First-principles data

r2SCAN+rVV10 predicts that KLi2NbSe4 (I-42m) has an electron mass (in the ab plane) of 2.3 m_e and an electron mass (along c) of 0.87 m_e.

r²SCAN predicts that Rb<sub>3</sub>B<sub>6</sub>O<sub>10</sub>Br (R3m, rhombohedral) has a hole mass (in the ab plane) of 5.1 m_e and a hole mass (along c) of 18 m_e.

r2SCAN+rVV10 gives Na<sub>2</sub>CdPaSe<sub>4</sub> (sodium cadmium protactinium selenide) (P2/m, monoclinic) a net magnetic moment of 0.00 μB per atom.

r2SCAN+rVV10 predicts that RbAgUSe<sub>3</sub> (rubidium silver uranium selenide) (Cmcm, orthorhombic) has a sizes of spin moments (with spin-orbit coupling, U) of 1.92 μB and a net spin moment (with spin-orbit coupling) of 1.89 μB per formula unit.

r2SCAN+rVV10 predicts that Cs<sub>3</sub>KCd<sub>2</sub>Cl<sub>8</sub> (cesium potassium cadmium chloride) (P-3m1, trigonal) has an electron mass (in the ab plane) of 0.51 m_e and an electron mass (along c) of 0.48 m_e.

r²SCAN predicts that ZnGa<sub>12</sub>Al<sub>7</sub> intermetallic (R-3, rhombohedral) has an electrons per atom (filled shells, Al 3p) of 2.0 and a band centre from the Fermi level (filled shells, Al 3p) of -4.74 eV.

r²SCAN predicts that Y<sub>2</sub>Mg<sub>2</sub>Fe intermetallic (I4/mmm, tetragonal) has a formation energy of 0.02 eV per atom.

r2SCAN shifted to the HSE06 gap predicts that AgCdVO4 (Pnma) has a refractive index at long wavelengths of 2.14, an electronic permittivity of 4.58, a refractive index at 589 nm of 2.22, a birefringence at long wavelengths of 0.111, a birefringence at 589 nm of 0.135 and a Abbe number of 20.

HSE gives AgSBr<sub>3</sub> (P-1, triclinic) a sizes of the largest moments within atomic spheres (S) of 0.20 μB.

HSE predicts that MnF<sub>2</sub> (manganese fluoride) (P4<sub>2</sub>/nmc, tetragonal) has a computed band gap of 5.24 eV. Experiment gives MnF2 (rutile, P42/mnm) a band gap of 9.0 eV.

HSE predicts that CsSb(AsO<sub>4</sub>)<sub>2</sub> (P-3, trigonal) has a computed least direct gap of 4.60 eV, a computed band gap with spin-orbit coupling of 4.41 eV and a computed least direct gap with spin-orbit coupling of 4.58 eV.

r²SCAN predicts that PrAuIn intermetallic (P-62m, hexagonal) has a mean interband ε2 from 800 to 2500 nm of 34.

r2SCAN+rVV10 shifted to the HSE06 gap gives Cs<sub>2</sub>Te<sub>5</sub> (cesium telluride) (Cmcm, orthorhombic) a computed onset above band gap of 0.44 eV, an onset of direct absorption at 10 per μm of 1.52 eV and an efficiency of an ideal solar cell 0.5 μm thick by direct absorption of 21.4 %.

r²SCAN gives Li<sub>2</sub>Ba<sub>2</sub>Cd intermetallic (Immm, orthorhombic) a colour CIELAB (L*) of 80, a colour CIELAB (a*) of 0.00, a colour CIELAB (b*) of 6 and a colour CIELAB (C*) of 6.

r²SCAN gives AgHg2GaS4 (I-42m) a mean electron effective mass of 0.10 electron masses.

r²SCAN gives MgGa5 (C2/m) a states at the Fermi level of 0.33 per eV per atom.

r2SCAN+rVV10 shifted to the HSE06 gap predicts that Cs<sub>2</sub>Cd<sub>2</sub>SnTe<sub>4</sub> (cesium cadmium tin telluride) (C2/m, monoclinic) has a computed onset above band gap of 0.47 eV, an onset of direct absorption at 10 per μm of 2.71 eV, a direct absorption at 589 nm of 1.6 per μm and an efficiency of an ideal solar cell 0.5 μm thick by direct absorption of 16.9 %.

r2SCAN+rVV10 gives Ag2ScAlSe4 (Pmn21) a field gradient Vzz (Al) of 0.38 ×10²¹ V/m², a field gradient's asymmetry (Al) of 0.67, a quadrupole coupling size (Al) of 1.34 MHz and a highest NQR line (Al) of 0.375 MHz.

r2SCAN shifted to the HSE06 gap predicts that Ba3Hf2O7 (I4/mmm) has a refractive index at long wavelengths of 1.98, an electronic permittivity of 3.93, a refractive index at 589 nm of 2.02, a birefringence at long wavelengths of 0.023, a birefringence at 589 nm of 0.025 and a Abbe number of 41.

r²SCAN predicts that ScRuCuIn intermetallic (Pmmm, orthorhombic) has an electrons per atom (filled shells, Sc 3d) of 1.8, a band centre from the Fermi level (filled shells, Sc 3d) of -2.48 eV, an electrons per atom (filled shells, Ru 4d) of 7.6, a band centre from the Fermi level (filled shells, Ru 4d) of -2.21 eV, an electrons per atom (filled shells, Cu 3d) of 9.7 and a band centre from the Fermi level (filled shells, Cu 3d) of -3.49 eV.

r²SCAN gives CsCdRhF<sub>6</sub> (cesium cadmium rhodium fluoride) (Imma, orthorhombic) an electrons per atom (filled shells, F 2p) of 5.7 and a band centre from the valence band top (filled shells, F 2p) of -4.12 eV.

r²SCAN predicts that Sc<sub>8</sub>C<sub>3</sub>O (R-3m, rhombohedral) has an electrons per atom (filled shells, Sc 3d) of 1.7, a band centre from the Fermi level (filled shells, Sc 3d) of -1.94 eV, an electrons per atom (filled shells, C 2p) of 3.5, a band centre from the Fermi level (filled shells, C 2p) of -2.61 eV, an electrons per atom (filled shells, O 2p) of 5.0 and a band centre from the Fermi level (filled shells, O 2p) of -6.28 eV.

r²SCAN gives YCu<sub>2</sub>Zn<sub>4</sub> intermetallic (I4/mmm, tetragonal) an interband ε2 (3 eV) of 16 and an interband ε2 (5 eV) of 6.4.

r²SCAN predicts that La3Pt2Al4 (C2/m) has a colour CIELAB (L*) of 79, a colour CIELAB (a*) of -1, a colour CIELAB (b*) of 4 and a colour CIELAB (C*) of 4.